First-principles data

According to r²SCAN+rVV10 with HSE06 band edges, MoTe2 monolayer supported on NbS2 (remark: this method failed a lab check: a barrier's change between two contacts, against spectra) has a barrier height ΦBn of 1.40 eV and a barrier height ΦBp of -0.0225 eV.
According to r²SCAN+rVV10, Pm-3m SrMg(111) on I41/amd BaCu2O2(100) has a minimum distance across the interface d_min of 1.97 Å and an interface dipole Δ of 1.35 eV.
At the r²SCAN+rVV10 with HSE06 band edges level, a bilayer with In2Se3-up on top of PbI2 shows a band offset CBM(In2Se3-up) − CBM(PbI2) of -1.10 eV.
According to DFT-r2SCAN, an Er3Si5/CdTe (001) stack has an interfacial energy γ of 0.0183 J/m2.
At the r²SCAN+rVV10 level, I4/mmm Ba2SnO4 (001) grown on Fd-3m Ge (100) shows a minimum distance across the interface d_min of 2.06 Å and an interface dipole Δ of -3.99 eV.
At the r²SCAN+rVV10 level, Fddd TiSi2 (010) grown on I4/mmm Ba2SnO4 (001) shows a minimum distance across the interface d_min of 1.74 Å and an interface dipole Δ of 3.53 eV.
According to r²SCAN+rVV10, Fm-3m Rh (100) grown on F-43m InP (110), fit 4 has a minimum distance across the interface d_min of 2.24 Å and an interface dipole Δ of 0.196 eV.
According to r²SCAN+rVV10, Fm-3m Au (111) grown on R-3m RbLuS2 (0001) (remark: this method failed a lab check: work of separation) has an ideal work of separation (W_sep) of 0.489 J/m2.
According to DFT-r2SCAN, Mn6NiGaN2 (Fm-3m, #225) has a mass per unit volume of 6.67 g cm⁻³, an E_compound − E_competing phases of 22 meV/atom, an E_coh of 4.03 eV/atom and a Fermi-level density of states of 0.28 per eV per atom.
According to r²SCAN+rVV10 with HSE06 band edges, Im-3m Na (110) on a P21/c LaVO4 (001) substrate (remark: this method failed a lab check: a barrier's change between two metals on one substrate) has a barrier height ΦBn of 0.588 eV and a barrier height ΦBp of 4.53 eV.
According to r²SCAN+rVV10 with HSE06 band edges, Pbam PbZrO3 (011) deposited on R-3m MgCN2 (11-20) has a band offset VBM(PbZrO3) − VBM(MgCN2) of 0.161 eV and a band offset CBM(PbZrO3) − CBM(MgCN2) of -1.33 eV.
At the r²SCAN+rVV10 level, Cmce Ga(111) on R-3c AlF3(11-20) (remark: this method failed a lab check: work of separation) shows an ideal work of separation (W_sep) of 0.352 J/m2.
According to r²SCAN+rVV10 with HSE06 band edges, Cmc21 HfGeTe4(010) on F-43m CdTe(110) has a band offset VBM(HfGeTe4) − VBM(CdTe) of 0.855 eV and a band offset CBM(HfGeTe4) − CBM(CdTe) of 0.215 eV.
At the r²SCAN+rVV10 level, Fm-3m Au (110) grown on I41/amd ThCl4 (101) (remark: this method failed a lab check: work of separation) shows an ideal work of separation (W_sep) of 0.472 J/m2.
According to r²SCAN+rVV10, P6/mmm TaB2 (0001) grown on I-42m Cu2ZnGeS4 (001) has a minimum distance across the interface d_min of 2.43 Å and an interface dipole Δ of 0.317 eV.
At the r²SCAN+rVV10 level, P-3m1 Sc2C (0001) grown on Fm-3m CaF2 (111) (remark: this method failed a lab check: work of separation) shows an ideal work of separation (W_sep) of 0.824 J/m2.
At the r²SCAN+rVV10 with HSE06 band edges level, I4/mmm Ba2ZrS4 (001) deposited on Fm-3m Rb2TeCl6 (110), fit 2 shows a band offset VBM(Ba2ZrS4) − VBM(Rb2TeCl6) of 2.01 eV and a band offset CBM(Ba2ZrS4) − CBM(Rb2TeCl6) of 0.298 eV.
According to r²SCAN+rVV10, a bilayer with BiOCl on top of Mo0.5W0.5S2 has an interface binding energy of 14.1 meV/Å^2, a vdW gap width of 3.32 Å and an interface dipole Δ of -0.0610 eV.
According to r²SCAN+rVV10, Fd-3m TiW (100) [bcc (100)] grown on C2/m MgV2O6 (001) has a minimum distance across the interface d_min of 1.92 Å and an interface dipole Δ of -0.880 eV.
According to r²SCAN+rVV10, P4/mmm FePd (001) grown on Cmcm ZrGe2 (010) has an ideal work of separation (W_sep) of 4.50 J/m2, a minimum distance across the interface d_min of 2.51 Å and a work function of FePd minus that of ZrGe2 of 0.157 eV.
According to r²SCAN+rVV10, I4/mmm Ba2ZrO4 (001) grown on P42/mnm MgF2 (100), fit 2 has an ideal work of separation (W_sep) of 0.437 J/m2, a minimum distance across the interface d_min of 2.00 Å and an interface dipole Δ of -2.62 eV.
At the DFT-r2SCAN level, Ga4SnO8 (C2/m, #12) shows a shear modulus μ of 73 GPa and a modulus of elasticity in tension of 190 GPa.
According to r²SCAN+rVV10, Fd-3m Si (111) grown on Fm-3m CeO2 (111) has an ideal work of separation (W_sep) of 3.09 J/m2, a minimum distance across the interface d_min of 1.66 Å and an interface dipole Δ of -0.122 eV.
At the r²SCAN+rVV10 with HSE06 band edges level, I4/mmm Ba2PbO4(110) on P42/mnm SnO2(101) shows a band offset VBM(Ba2PbO4) − VBM(SnO2) of 0.320 eV and a band offset CBM(Ba2PbO4) − CBM(SnO2) of -0.123 eV.
At the r²SCAN+rVV10 level, P42/mnm MoO2 (101) grown on Fd-3m MgAl2O4 (111) (remark: this method failed a lab check: work of separation) shows an ideal work of separation (W_sep) of 1.89 J/m2.
According to r²SCAN+rVV10, Im-3m Li (110) grown on R-3 Mo3Te4 (10-11) has an ideal work of separation (W_sep) of 1.78 J/m2, a minimum distance across the interface d_min of 2.55 Å and a work function of Li minus that of Mo3Te4 of -1.74 eV.
According to DFT-r2SCAN, CaNi4P3 (P4/mmm, #123) has a mass per unit volume of 5.80 g cm⁻³, an E_compound − E_competing phases of 26 meV/atom, an E_coh of 4.61 eV/atom and a Fermi-level density of states of 0.59 per eV per atom.
At the r²SCAN+rVV10 level, a bilayer with SnO on top of HfS3 shows an interface binding energy of 13.0 meV/Å^2, a vdW gap width of 3.74 Å and an interface dipole Δ of -0.00499 eV.
According to derived from HSE06 and from an estimate of the branch point (r²SCAN+rVV10), Cd2AsBr (I-42d, #122) has a shifted charge neutrality level (CNL) above the VBM of 1.165 eV.
According to r²SCAN+rVV10, Im-3m Li (100) grown on Pbam Y4C5 (100) has an ideal work of separation (W_sep) of 1.54 J/m2, a minimum distance across the interface d_min of 2.19 Å and a work function of Li minus that of Y4C5 of -0.416 eV.
According to r²SCAN+rVV10, R-3m LiRhO2 (10-14) grown on P42/mnm TiO2 (100) has an ideal work of separation (W_sep) of 1.18 J/m2, a minimum distance across the interface d_min of 1.91 Å and an interface dipole Δ of -1.32 eV.
At the r²SCAN+rVV10 level, F-43m BP(110) on Fm-3m BaSe(100), fit 2 shows an ideal work of separation (W_sep) of 0.506 J/m2, a minimum distance across the interface d_min of 2.18 Å and an interface dipole Δ of 1.54 eV.